DFT results

crystal & case & theory & remark & result \\
\hline
the first transition state in the aqueous cleavage of the Si-N bond of SiF3-N(SiH3)2 (a cluster model of silicon nitride) by water & 1 further explicit water, in pure water, associative path; at this point: Si-O forms & ωB97M-V/SMD//B3LYP-D4 & the vibrations don't confirm a saddle & Wiberg bond order between the central Si and the leaving N 0.82; intrinsic atomic orbital (IAO) charge on the Si center 2.04 e; q_IAO(leaving N) -1.35 e; Wiberg bond index of the forming Si–O bond 0.09 \\
the second intermediate in the aqueous cleavage of the Si-N bond of Si(SiH3)2(NH2)-NHSiH3 (a cluster model of silicon-rich nitride) by F⁻ & 3 further explicit waters, etchant at 1 mol/L, associative path; at this point: adduct & ωB97M-V/SMD//B3LYP-D4 & - & Wiberg bond order between the central Si and the leaving N 0.39; intrinsic atomic orbital (IAO) charge on the Si center 1.03 e; q_IAO(leaving N) -0.98 e; Si-F Wiberg bond order (new bond) 0.43 \\
fourth intermediate in the aqueous cleavage of the Si-N bond of Si(NHSiH3)2(NH2)-NHSiH3 (a cluster model of silicon nitride) by acid hydrolysis with H3O⁺ & 3 further explicit waters, etchant at 1 mol/L, associative path; at this point: adduct & ωB97M-V/SMD//B3LYP-D4 & - & Wiberg bond order between the central Si and the leaving N 0.41; intrinsic atomic orbital (IAO) charge on the Si center 1.74 e; q_IAO(leaving N) -0.93 e; Si-O Wiberg bond order (new bond) 0.74 \\
second intermediate in the aqueous cleavage of the Si-N bond of Si(NH2)2(OH)-NH2 (a cluster model of silicon nitride) by HF with HCl & 3 further explicit waters, etchant at 1 mol/L, its parts already together, associative path; at this point: adduct & ωB97M-V/SMD//B3LYP-D4 & - & Wiberg bond order between the central Si and the leaving N 0.46; intrinsic atomic orbital (IAO) charge on the Si center 1.80 e; q_IAO(leaving N) -0.77 e \\
second intermediate in the aqueous cleavage of the Si-N bond of Si(CH3)(NH2)2-NHSiH3 (a cluster model of SiCN) by HF with H3PO4 & 3 further explicit waters, etchant at 1 mol/L, its parts already together, associative path; at this point: adduct & ωB97M-V/SMD//B3LYP-D4 & - & Wiberg bond order between the central Si and the leaving N 0.64; intrinsic atomic orbital (IAO) charge on the Si center 1.74 e; q_IAO(leaving N) -0.99 e; Si-F Wiberg bond order (new bond) 0.50 \\
the second transition state in the aqueous cleavage of the Si-N bond of Si(OSi(OH)3)(OH)2-NHSiH3 (a cluster model of nitride with silica on it) by HO2⁻ (keeping its O-O bond) & 3 further explicit waters, etchant at 1 mol/L, associative path; at this point: H transfer & ωB97M-V/SMD//B3LYP-D4 & - & Wiberg bond order between the central Si and the leaving N 0.51; intrinsic atomic orbital (IAO) charge on the Si center 1.82 e; q_IAO(leaving N) -1.08 e \\
fourth intermediate in the aqueous cleavage of the Si-N bond of Si(NH2)2F-NHSiH3 (a cluster model of silicon nitride) by HF2⁻ with NH4⁺ & 3 further explicit waters, etchant at 1 mol/L, its parts already together, associative path; at this point: adduct & ωB97M-V/SMD//B3LYP-D4 & - & Wiberg bond order between the central Si and the leaving N 0.62; q_IAO(leaving N) -1.18 e; Si-O Wiberg bond order (new bond) 0.58 \\
third intermediate in the aqueous cleavage of the Si-N bond of SiF3-N(SiH3)2 (a cluster model of silicon nitride) by water & 4 further explicit waters, in pure water, associative path; at this point: adduct & ωB97M-V/SMD//B3LYP-D4 & - & Wiberg bond order between the central Si and the leaving N 0.42; intrinsic atomic orbital (IAO) charge on the Si center 1.99 e; q_IAO(leaving N) -1.11 e; Si-O Wiberg bond order (new bond) 0.74 \\
the first transition state in the aqueous cleavage of the Si-N bond of Si(NH2)3-NH2 (a cluster model of silicon nitride) by F⁻ & 4 further explicit waters, etchant at 1 mol/L, associative path; at this point: Si-F forms & ωB97M-V/SMD//B3LYP-D4 & - & Wiberg bond order between the central Si and the leaving N 0.79; intrinsic atomic orbital (IAO) charge on the Si center 1.72 e; q_IAO(leaving N) -1.05 e; Wiberg bond index of the forming Si–F bond 0.19 \\
first transition state in the aqueous cleavage of the Si-N bond of Si(CH2SiH3)(OH)2-NHSiH3 (a cluster model of SiCN) by two HF & 3 further explicit waters, etchant at 1 mol/L, its parts already together, associative path; at this point: Si-F forms & ωB97M-V/SMD//B3LYP-D4 & - & Wiberg bond order between the central Si and the leaving N 0.54; intrinsic atomic orbital (IAO) charge on the Si center 1.78 e; q_IAO(leaving N) -0.95 e; Wiberg bond index of the forming Si–F bond 0.12 \\
second intermediate in the aqueous cleavage of the Si-N bond of Si(NH2)2-NH in the ring Si(NH2)2NH(SiH2NH)3 (a cluster model of silicon nitride) by F⁻ & 3 further explicit waters, etchant at 1 mol/L, associative path; at this point: adduct & ωB97M-V/SMD//B3LYP-D4 & - & Wiberg bond order between the central Si and the leaving N 0.71; intrinsic atomic orbital (IAO) charge on the Si center 1.75 e; q_IAO(leaving N) -1.18 e; Si-F Wiberg bond order (new bond) 0.47 \\
IM2 in NH3-assisted H2O cleavage of the Si–N bond of the SiCN model cluster Si(CH2SiH3)(OH)2–NHSiH3 in water & 3 further explicit waters, etchant at 1 mol/L, associative path; at this point: adduct & ωB97M-V/SMD//B3LYP-D4 & - & Wiberg bond order between the central Si and the leaving N 0.31; intrinsic atomic orbital (IAO) charge on the Si center 1.75 e; q_IAO(leaving N) -0.94 e \\